A statistically disordered mixed crystal of Ti3Si0.5As0.5 (P42/n) was studied in DFT (r2SCAN), where its mixing energy equals -4.6 meV/atom, its interaction parameter equals -0.073 eV per shared site, its density equals 4.95 g/cm³ and its volume above Vegard's law equals -0.1 %.

Within DFT (r2SCAN), a statistically disordered mixed crystal of Fe0.75La0.25Pd3 (Pm-3m) is found to have a mixing energy of 50.4 meV/atom, an interaction parameter of 1.076 eV per shared site, a net spin moment of 0.83 μB/atom, a density of 10.64 g/cm³ and a volume above Vegard's law of 0.6 %.

A random alloy of Pb0.75Ir0.25O2 (P42/mnm) was studied in DFT (r2SCAN), where its mixing energy equals 24.5 meV/atom, its interaction parameter equals 0.392 eV per shared site, its net spin moment equals 0.10 μB/atom, its density equals 9.76 g/cm³ and its volume above Vegard's law equals 1.4 %.

Within r2SCAN+rVV10, a statistically disordered mixed crystal of AgInTeS (I-42d) is found to have a mixing energy of 21.9 meV/atom, an interaction parameter of 0.175 eV per shared site, a density of 5.59 g/cm³ and a volume above Vegard's law of -0.8 %.

Within r2SCAN+rVV10, a statistically disordered mixed crystal of Cd0.861Pb0.139Se (P63mc) is found to have a mixing energy of 31.4 meV/atom, an interaction parameter of 0.525 eV per shared site, a density of 5.77 g/cm³ and a volume above Vegard's law of 0.1 %.

Within DFT (r2SCAN), a statistically disordered mixed crystal of Gd0.875Y0.125TaO4 (C2/c) is found to have a mixing energy of 0.3 meV/atom, an interaction parameter of 0.018 eV per shared site, a density of 8.65 g/cm³ and a volume above Vegard's law of 0.0 %.

Within DFT (r2SCAN), a statistically disordered mixed crystal of BaZr0.25Nb0.75O3 (Pm-3m) is found to have a mixing energy of 7.4 meV/atom, an interaction parameter of 0.197 eV per shared site, a net spin moment of 0.01 μB/atom, a density of 6.57 g/cm³ and a volume above Vegard's law of 0.0 %.

Within r2SCAN+U, a statistically disordered mixed crystal of LaV0.5Sc0.5O3 (Pnma) is found to have a mixing energy of 7.1 meV/atom, an interaction parameter of 0.143 eV per shared site, a net spin moment of 0.00 μB/atom, a density of 6.12 g/cm³ and a volume above Vegard's law of 0.2 %.